Computed values

- CdFeO2 [P4/mmm], at 1.5 GPa: DFT (PBEsol) lattice constant a 3.838 Å, density 7.344 g/cm³, mean distance to the nearest neighbour 2.054 Å, shortest distance from Fe to its first shell of neighbours 1.919 Å, longest distance from Fe to its first shell of neighbours 1.919 Å, change in volume -1.092 %
- GeSc4Te7 [P-3m1]: rev-vdW-DF2 (remark: doubtful) lattice constant c 23.74 Å